First-principles data

HSE06 predicts that LiGaO₂ (I4₁/amd) has a net magnetic moment of 0.00 μB/atom.
r2SCAN predicts that HfNiSn (P42/mmc) has a net magnetic moment of 0.00 μB/atom.
r2SCAN+rVV10 gives NaTlAgMgSbSe₄ (R3m) a net magnetic moment of 0.00 μB/atom.
r2SCAN+U+rVV10 gives K2Pd2V2OS7 (P21) a net magnetic moment of 0.00 μB/atom.
HSEsol predicts that CuIn₂₃Sb₈S₄₈ (Pm) has a net magnetic moment of 0.00 μB/atom.
r2SCAN gives Y₂Bi₁₂GeRuO₂₄ (R-3) a net magnetic moment of 0.00 μB/atom.
r2SCANh gives Mg₁₂Sb₆ON₁₇ (P1) a net magnetic moment of 0.00 μB/atom.
r2SCAN gives Ni2SnTe2 (P63/mmc) a net magnetic moment of 0.00 μB/atom.